Computed values

Crystal & Space group & Case & Method & Result \\
\hline
Sn$_{2}$Ge$_{6}$Se$_{7}$Te & No. 8 & Al$_{Ge}$ (site 1 of 5), 1 out of 12 & r²SCAN+rVV10 & lattice parameter a 9.346 angstrom; b 7.793 angstrom; unit-cell edge length c 11.96 angstrom; ⟨d⟩ from the doped site to its 3 NNs 2.477 angstrom; relative change in mean atomic volume -0.517 % \\
Ag$_{2}$SnSe$_{3}$ & No. 8 & - & r2SCAN & lattice parameter a 7.449 angstrom; b 12.79 angstrom; unit-cell edge length c 7.035 angstrom \\
Ga$_{6}$Al$_{2}$N$_{7}$P & No. 156 & As$_{N}$ (site 3 of 7), dopant: As, 14.3% & r2SCAN & lattice parameter a 3.335 angstrom; unit-cell edge length c 22.23 angstrom; ⟨d⟩ from the doped site to its 4 NNs 2.332 angstrom; relative change in mean atomic volume 10.77 % \\
CoPt2Ni2 & I4mm & - & PBEsol & lattice parameter a 2.647 angstrom; unit-cell edge length c 17.73 angstrom \\
Zn$_{3}$Al$_{2}$Se$_{6}$ & No. 146 & Sc$_{Al}$ (site 1 of 2), 1 out of 8 & r2SCAN & lattice parameter a 6.911 angstrom; unit-cell edge length c 19.23 angstrom; ⟨d⟩ from the doped site to its 4 NNs 2.654 angstrom; relative change in mean atomic volume 0.655 % \\
BaMg$_{4}$In$_{8}$ & No. 12 & - & PBEsol & lattice parameter a 11.89 angstrom; b 10.30 angstrom; unit-cell edge length c 6.180 angstrom \\
SrAgZn2In & C2 & Pd substituting for Ag, 1 in 5 & r2SCAN & lattice parameter a 6.235 angstrom; b 11.56 angstrom; unit-cell edge length c 4.397 angstrom; ⟨d⟩ from the doped site to its 5 NNs 2.639 angstrom; relative change in mean atomic volume -0.603 % \\
AgCu$_{2}$O$_{4}$ & No. 15 & - & r2SCAN & lattice parameter a 7.727 angstrom; b 10.09 angstrom; unit-cell edge length c 5.464 angstrom \\
LaY$_{4}$LuO$_{9}$ & No. 8 & N$_{O}$ (next to 2 La and 3 Y), 1 out of 27 & r2SCAN & lattice parameter a 13.94 angstrom; b 3.538 angstrom; unit-cell edge length c 8.676 angstrom; relative change in mean atomic volume 0.254 % \\
full-Heusler TiCo$_{2}$Ga & - & Sc$_{Ti}$, 1 out of 8 & PBEsol & lattice parameter a 5.768 angstrom; ⟨d⟩ from the doped site to its 8 NNs 2.553 angstrom; relative change in mean atomic volume 0.787 % \\
Li$_{2}$CaPbCl$_{6}$ & No. 146 & Mg$_{Li}$ (site 2 of 2), 1 out of 8 & r2SCAN & lattice parameter a 6.817 angstrom; unit-cell edge length c 18.14 angstrom; ⟨d⟩ from the doped site to its 6 NNs 2.518 angstrom; relative change in mean atomic volume 0.841 % \\
LaCo2GeN & Cmcm & - & r2SCAN & lattice parameter a 3.816 angstrom; b 11.08 angstrom; unit-cell edge length c 6.900 angstrom; theoretical density 7.820 g/cc; average nearest-neighbor distance 2.126 angstrom; average distance d$_{avg}$ from Ge to the 6 nearest atoms 2.433 angstrom \\
LiLa$_{2}$CuO$_{2}$S$_{2}$ & No. 115 & Mg$_{Cu}$, 1 out of 4 & r2SCAN & lattice parameter a 4.015 angstrom; unit-cell edge length c 8.650 angstrom; ⟨d⟩ from the doped site to its 4 NNs 2.432 angstrom; relative change in mean atomic volume 2.070 % \\
Hf$_{2}$ZrTi$_{3}$N$_{6}$ & No. 156 & vanadium at the hafnium position (site 2 of 2), 1 out of 8 & r2SCAN & lattice parameter a 3.036 angstrom; unit-cell edge length c 15.84 angstrom; ⟨d⟩ from the doped site to its 6 NNs 2.178 angstrom; relative change in mean atomic volume -1.204 % \\
BaIn & No. 63 & - & r2SCAN & lattice parameter a 8.247 angstrom; b 12.69 angstrom; unit-cell edge length c 5.568 angstrom; theoretical density 5.748 g/cc; average nearest-neighbor distance 3.401 angstrom; shortest interatomic distance 3.272 angstrom \\
InGa$_{3}$P$_{2}$Sb$_{2}$ & No. 5 & Al$_{In}$, 1 out of 4 & r2SCAN & lattice parameter a 13.00 angstrom; b 5.882 angstrom; unit-cell edge length c 5.889 angstrom; ⟨d⟩ from the doped site to its 4 NNs 2.540 angstrom; relative change in mean atomic volume -1.228 % \\